Fe8Al intermetallic in No. 148, (3-1-21) face by r2SCAN => workfunction 4.0 eV